According to r2SCAN, MgNi2AuN (P4/mmm, no. 123) has a N(E) within ~0.4 eV of EF of 0.610 states/eV per atom.

At the HSEsol level, Ti5Mo3C2N2 (C2) shows a N(E) within ~0.4 eV of EF of 0.439 states/eV per atom.

At the r2SCAN+SOC level, Pt5CuP (P4/mmm, no. 123) shows a N(E) within ~0.4 eV of EF of 0.688 states/eV per atom.

According to r2SCAN, a Sn-on-As substitution (Sn(As)) in lautite (CuAsS) (1/16 substitution) has a N(E) within ~0.4 eV of EF of 0.147 states/eV per atom.

According to HSE06, a Fe-on-Cr substitution (Fe(Cr)) in La2Cr2C3 (C2/m, no. 12) (1/8 substitution) has a N(E) within ~0.4 eV of EF of 0.445 states/eV per atom.

According to r2SCAN+SOC, neutral Cu on the Hf site (Cu(Hf)) in HfCuAl2 (P4/mmm, no. 123) (supercell of 32 atoms) has a N(E) within ~0.4 eV of EF of 0.360 states/eV per atom.

At the r2SCAN level, Sn substituting for Nb (site 2 of 5) in TiNb5Al2C4 (P3m1) (1 in 20) shows a N(E) within ~0.4 eV of EF of 0.331 states/eV per atom.

At the vdW-DF-C09 level, MgPdAu6 (Fmmm, no. 69) shows a N(E) within ~0.4 eV of EF of 0.321 states/eV per atom.

At the PBEsol level, an As-on-Si substitution (As(Si)) (8-fold site) in Nb5Si4 (P63/mcm, no. 193) (1/16 substitution) shows a N(E) within ~0.4 eV of EF of 0.558 states/eV per atom.

According to N12, Rh2Zn (I4/mmm, no. 139) has a N(E) within ~0.4 eV of EF of 1.186 states/eV per atom.

At the HISS level, Au2Ag (Pnma, no. 62) shows a N(E) within ~0.4 eV of EF of 0.219 states/eV per atom.

According to r2SCAN+rVV10, Ni substituting for Pd (14-fold site) in MgYPd5P2 (P4/mmm) (1 in 20) has a N(E) within ~0.4 eV of EF of 0.262 states/eV per atom.

At the r2SCAN level, a Pb-on-Ga substitution (Pb(Ga)) (site 2 of 3) in Y2PdAu3Ga4 (C222, no. 21) (1/12 substitution) shows a N(E) within ~0.4 eV of EF of 0.447 states/eV per atom.

According to LDA, Heusler Co2MnGa (Fm-3m, no. 225) has a N(E) within ~0.4 eV of EF of 0.789 states/eV per atom, a spin polarization around the Fermi energy of 58.65 % and a largest single-site spin moment (m_max) of 2.592 μB. Measurements on Co2MnGa (Fm-3m) find an ordered moment of 3 μB (L21, for Mn).

At the WC level, a neutral Ag-on-Sr antisite (next to 3 Ag) in Sr7Pd2Ag2 (Imm2) (33-atom cell) shows a N(E) within ~0.4 eV of EF of 0.541 states/eV per atom.

At the HSE06 level, Mo2Cr3C2 (C2/m) shows a N(E) within ~0.4 eV of EF of 0.467 states/eV per atom.